Computed values

At the HSE06+D3 level, hexagonal CHCl₃ (space group P6₃, #173) (at 3 gigapascals) shows a mean atomic volume of 17.5 Å³ per atom.
At the vdW-DF2 level, CsRbSnI6 (space group P42/mmc) shows a heat of formation of -1.19 eV per atom.
According to r2SCAN0, orthorhombic K₂MnS₂ (space group Ibam, #72) has a net spin moment of 1.00 μB per atom.
At the LDA level, Hf3C2Sb (space group P63/mmc) (+1.5% biaxial strain in the (0001) plane) shows a mean atomic volume of 15.3 Å³ per atom.
According to HSE06, monoclinic BaBiO₃ (space group C2/m, #12) (-1.5% [001] uniaxial strain) has a calculated minimum direct band gap of 1.999 eV, a strain energy per atom of 1.856 meV per atom and a longitudinal stress in uniaxial tension (+) or compression (−) of -2.392 GPa.
At the r2SCAN+SOC level, trigonal Sc₃C₂ (space group P3̄m1, #164) shows an electronic DOS in a window of about ±0.2 eV centered on the Fermi energy of 0.326 states/eV per atom.
At the rVV10 level, TaPtS4 (space group P2/m) shows an electronic DOS in a window of about ±0.2 eV centered on the Fermi energy of 0.574 states/eV per atom, a modulus of rigidity (Hill average) of 18.01 GPa, an E_VRH of 47.33 GPa and a VRH Poisson's ratio of 0.314.
At the r²SCAN level, tetragonal V₄CrRu₃ (space group P4/mmm, #123) (remark: doubtful: it includes the strain energy of another functional's geometry) shows a heat of formation of -0.25 eV per atom.
According to PBEsol, rhombohedral CrWN₂ (space group R3m, #160) (FM configuration) has a net spin moment of 0.39 μB per atom.
According to PBEsol, tetragonal ordered Sn₀.₁₂₅Ge₀.₈₇₅ (space group P4̄m2, #115) has a modulus of rigidity (Hill average) of 39.72 GPa, an E_VRH of 98.59 GPa, a single-crystal elastic constant C11 of 120.4 GPa, a single-crystal elastic constant C12 of 26.33 GPa, a single-crystal elastic constant C13 of 43.44 GPa and a single-crystal elastic constant C33 of 103.8 GPa.
According to MACE-MPA-0 (machine-learned potential), rhombohedral ordered Ca₃Mo₀.₅W₁.₅O₉ (space group R3, #146) has a bulk elastic modulus of 73 GPa.
According to PBEsol, tetragonal ordered Cu₄Sn₀.₅Ge₀.₅ (space group P422, #89) has a calculated band-gap energy of 0.00 eV.
At the r²SCAN level, orthorhombic RuIrNi₂Al₄ (space group Pmm2, #25) shows a longest Ir bond length in the first coordination shell of 3.001 Å.
At the r2SCAN+rVV10 level, trigonal Ir₂Pt₇ (space group P3̄1m, #162) shows an electronic DOS in a window of about ±0.2 eV centered on the Fermi energy of 1.560 states/eV per atom.
At the r²SCAN level, cubic Co₈Fe₄AlSi₃ (space group Pm3̄m, #221) (biaxially strained by -1.5% in the (001) plane) shows a net spin moment of 1.44 μB per atom.
At the PBEsol level, Co3Ni5 (space group P4/mmm) shows a mean atomic volume of 10.4 Å³ per atom.
According to vdW-DF-C09, monoclinic Ca₂IrInO₆ (space group C2/m, #12) has an electronic DOS in a window of about ±0.2 eV centered on the Fermi energy of 0.515 states/eV per atom, a spin polarization around the Fermi energy of -58.10 % and a maximum site-projected spin moment of 0.986 μ_B.
At the PBEsol level, Ni4SiGe3 (space group Pm) (+3% biaxial strain in the (010) plane, other dimensions held) shows a calculated band-gap energy of 0.00 eV.
At the HSE06+D3 level, monoclinic C₁₄H₂₀CuF₁₂N₂O₂ (space group P2/c, #13) shows a maximum site-projected spin moment of 0.672 μ_B.
At the LDA level, orthorhombic Mo₄CuPt₂Ni (space group Amm2, #38) shows an electronic DOS in a window of about ±0.2 eV centered on the Fermi energy of 1.006 states/eV per atom.
According to PBEsol, TaNb3Mo3Al (space group R3) (+0.75% biaxial strain in the (11-20) plane) has an electronic DOS in a window of about ±0.2 eV centered on the Fermi energy of 0.606 states/eV per atom, a strain energy per atom of 1.725 meV per atom and a ⟨σ_∥⟩ (tension positive) of 2.513 GPa.
At the TASK level, Rb2InBiI6 (space group R3) shows an orientationally averaged effective hole mass (harmonic average) of 0.222 m_0.
At the SOGGA11 level, tetragonal CaTiO₃ (+0.75% [110] uniaxial strain) (remark: doubtful) shows an effective mass of electrons of 0.83 m_0.
According to MACE-MPA-0 (machine-learned potential), rhombohedral Sn₂Ge₅Se₇ (space group R3̄m, #166) (remark: without LO-TO splitting) has a highest optical phonon frequency at Γ of 182 1/cm.